DFT results

A thin film exposing the (110) face of Fe$_4$Ge (about 9 Å thick, with Os for the outermost Fe) was studied in HSEsol, where its density of states N(E) averaged over approximately E$_F$ ± 0.2 eV equals 0.348 states/eV per atom, its spin polarisation of the electronic states near the Fermi level equals -7.48 % and its maximum spin magnetic moment on a single atom equals 3.203 μ_B.
A (11$\bar{2}$0)-oriented surface of SrPtAs (space group #187) (6.4 Å film) was studied in hybrid DFT (HSE06), where its density of states N(E) averaged over approximately E$_F$ ± 0.2 eV equals 0.681 states/eV per atom.
A (100)-oriented surface of MgSc$_2$Sn$_2$ (space group #127) (7.4 Å film) was studied in DFT (r2SCAN), where its density of states N(E) averaged over approximately E$_F$ ± 0.2 eV equals 0.604 states/eV per atom.
Within DFT (r2SCAN), a (11$\bar{2}$0)-oriented surface of MnPtGe (space group #187) (8.5 Å film) is found to have a density of states N(E) averaged over approximately E$_F$ ± 0.2 eV of 0.447 states/eV per atom, a spin polarisation of the electronic states near the Fermi level of -30.71 % and a maximum spin magnetic moment on a single atom of 4.106 μ_B.
A (11$\bar{2}$0)-oriented surface of Cu$_3$Al$_4$ (space group #166) (7.0 Å film) was studied in DFT (r2SCAN), where its density of states N(E) averaged over approximately E$_F$ ± 0.2 eV equals 0.390 states/eV per atom.
Within DFT (r2SCAN), the (110) surface of Ti2FeIr (space group P4/mmm) (6.3 Å film) (remark: doubtful) is found to have a density of states N(E) averaged over approximately E$_F$ ± 0.2 eV of 0.849 states/eV per atom, a spin polarisation of the electronic states near the Fermi level of -29.97 % and a maximum spin magnetic moment on a single atom of 2.469 μ_B.
Within DFT (r2SCAN), CaMgPt$_2$Al (space group #119) is found to have a density of states N(E) averaged over approximately E$_F$ ± 0.2 eV of 0.386 states/eV per atom.
TaNbN (space group #11) was studied in vdW-DF3-opt1, where its density of states N(E) averaged over approximately E$_F$ ± 0.2 eV equals 0.398 states/eV per atom.
A (11$\bar{2}$0)-oriented surface of TiTa$_2$WN$_4$ (space group #156) (4.3 Å film) was studied in r2SCAN+D3(BJ)+SOC, where its density of states N(E) averaged over approximately E$_F$ ± 0.2 eV equals 0.751 states/eV per atom.
Within DFT (r2SCAN), the (110) surface of SrMgLaIn (space group F-43m) (14.0 Å film) is found to have a density of states N(E) averaged over approximately E$_F$ ± 0.2 eV of 0.604 states/eV per atom.
Within DFT (r2SCAN), a (101)-oriented surface of Ta$_3$WRu$_2$ (space group #123) (6.0 Å film) is found to have a density of states N(E) averaged over approximately E$_F$ ± 0.2 eV of 1.036 states/eV per atom.
Within DFT-LDA, a (100)-oriented surface of Ni$_3$Sn$_2$Sb (space group #63) (11.8 Å film) is found to have a density of states N(E) averaged over approximately E$_F$ ± 0.2 eV of 0.635 states/eV per atom.